r²SCAN+rVV10 predicts that a nonpolar o-phase (Pbcn) Hf0.5Zr0.5O2 (101) film with 8 layers of metal ions and vacuum on both sides (indexed with a = 4.9 Å, b = 5.7 Å, c = 5.2 Å, alternating Hf/Zr layers, coverage of 3 H2O per 41 Å² surface cell on each side) (remark: not checked against measurements) has a distance between cation planes 1 and 2, counting inward from the surface (average of top and bottom faces) of 1.853 angstrom, a distance between cation planes 2 and 3, counting inward from the surface (average of top and bottom faces) of 1.768 angstrom, a distance between cation planes 3 and 4, counting inward from the surface (average of top and bottom faces) of 1.808 angstrom and a distance between cation planes 4 and 5, counting inward from the surface (average of top and bottom faces) of 1.783 angstrom.